Crystal, Space group, System, Functional, Remark, Anisotropic component (A∥ − A_iso)/2 of the ⁹¹Zr hyperfine tensor [MHz]
monoclinic ZrO2, P21/c, "interstitial F next to interstitial H, charge -1, spin 1/2, about C1 symmetry, nucleus: Zr with 7 O at 2.11 to 2.30 Å and 1 H at 2.43 Å, with the most spin", PBEsol on HSE06 geometries, "hardly checked against measurements for such a metal; this charge is never the stable one; the orbital term is left out, and may be large; the isotropic part lacks core polarization", -8.46